First-principles data

HSE12s predicts that Ca2VO3 in P-3m1 (remark: not the ground state) has a computed band gap of 2.70 eV.

vdW-DF-cx gives MoSi2-type Au2Al a volume of 16.3 Å³/atom.

SCAN predicts that MgPt2Si2 in Cmcm (remark: doubtful: it includes the strain energy of another functional's geometry) has an energy of formation of -0.84 eV/atom.

PBEsol predicts that zinc thiogallate (ZnGa2S4) in P-42m (remark: doubtful) has a hole mass (harmonic mean over directions) of 0.508 m_e.

PBEsol predicts that HfNbMn2 in P4/mmm has an energy of formation of -0.19 eV/atom.

rVV10 predicts that ZnCdC2N4 in P-3m1 (3/3 superlattice) has a volume of 12.3 Å³/atom.

PET-OMAD-S (machine-learned potential) predicts that Hf2TiN in Cmmm has an energy of formation of -0.89 eV/atom.

SevenNet-l3i5 (machine-learned potential) predicts that AgHgAlGaO4 in P3m1 (1 + 1 superlattice) has a shear modulus (Hill average) of 41.42 GPa, a Young's modulus (Hill average) of 112.2 GPa, a highest zone-centre vibration of the computed cell of 657.6 cm⁻¹ and a Poisson's ratio (Hill average) of 0.355.

HSE06 predicts that Mn2Co4SiGe in P4/mmm (1/1 superlattice) (remark: doubtful: it includes the strain energy of another functional's geometry) has an energy of formation of -0.31 eV/atom.

PET-MAD-S 1.6 (machine-learned potential) gives ordered Zr0.5Ti0.5Si in Pmn2_1 a volume of 16.3 Å³/atom.

BEEF-vdW gives AlB2-type niobium diboride a bulk modulus of 288 GPa.

SevenNet-0 (machine-learned potential) gives Ba2CrWNi2As4 in C222 (1 + 1 superlattice) a bulk modulus of 60 GPa.

SCAN predicts that V4MnCrAl2 in P-4m2 (1/1 superlattice) has a density of states within about 0.4 eV of the Fermi level of 1.072 states/eV per atom.

r2SCAN gives TiCoGe in Pnma a density of states within about 0.4 eV of the Fermi level of 0.702 states/eV per atom.

r2SCAN predicts that wurtzite gallium phosphide in P6_3mc has a hole mass (harmonic mean over directions) of 0.284 m_e. Measurements on GaP (zincblende, F-43m) find a hole mass of 0.5 m_e (300 K).

GLLB-SC gives Bi2Se2ICl in P3m1 (1/1 superlattice) a mean electron mass of 0.41 m_e.

PET-OMat-S (machine-learned potential) predicts that Zr8Cu2AsP in P4/m (2/2 superlattice) has an energy of formation of -0.52 eV/atom.

HSE06 predicts that CaLaTeSe in P4/mmm (3/3 superlattice) has a density of states within about 0.4 eV of the Fermi level of 0.298 states/eV per atom.

LDA predicts that TiPtIn in P6_3/mmc (remark: doubtful: it includes the strain energy of another functional's geometry) has an energy of formation of -0.60 eV/atom.

PET-OMat-S (machine-learned potential) predicts that InSn in P4/mmm (1/1 superlattice) has a volume of 27.8 Å³/atom.

PET-MAD-S 1.6 (machine-learned potential) gives La2AuZnSi2 in P-6m2 an energy of formation of -0.84 eV/atom.

HSE06 predicts that V6PdPt in Pm-3 (1/1 superlattice) has a volume of 13.5 Å³/atom.

PBEsol gives Ir2NiPtCu6 in Pm a density of 13.68 g/cm³, a mean distance to the nearest neighbour of 2.541 Å, a lattice constant a of 4.507 Å, a lattice constant b of 2.631 Å, a lattice constant c of 10.53 Å and a β of the conventional cell of 97.81 °.

PBEsol predicts that Ir2In3 in P-3m1 has a volume of 19.2 Å³/atom.

PBEsol+DMFT gives a freestanding sheet of Mn2Ga2Se5 (parallel bilayer, Se-on-Se stacking) a computed band gap of 0.61 eV.

HSE06 predicts that Sr4SbBiO in I4mm has a density of 5.270 g/cm³, a mean distance to the nearest neighbour of 2.882 Å, a lattice constant a of 4.986 Å, a lattice constant c of 17.67 Å and a mean distance from Sr to its nearest neighbour of 2.720 Å.

LDA predicts that ordered YSn0.5Ge0.5 in C2/m (2/2 superlattice) has a density of states within about 0.4 eV of the Fermi level of 0.540 states/eV per atom.

PET-MAD-S 1.6 (machine-learned potential) predicts that V2AlC MAX phase in P63/mmc has a volume of 11.8 Å³/atom.

PET-MAD-S 1.6 (machine-learned potential) gives ReSSe in F-43m a Poisson's ratio (Hill average) of 0.267, a longitudinal speed of sound in a polycrystal of 4.369 km/s, a transverse speed of sound in a polycrystal of 2.462 km/s and an elastic Debye temperature of 306.0 K.

HSE06 gives LiYbAg2SbP in P-3m1 (2 + 2 superlattice) a volume of 20.4 Å³/atom.

LDA gives Hf2GaC in R3m a density of states within about 0.4 eV of the Fermi level of 0.368 states/eV per atom.

SevenNet-0 (machine-learned potential) gives KGaOS in Pmm2 an energy of formation of -1.25 eV/atom.